With DFT-HSE06, we obtain for BiPS4 [Ibca] a calculated energy gap of 2.29 eV.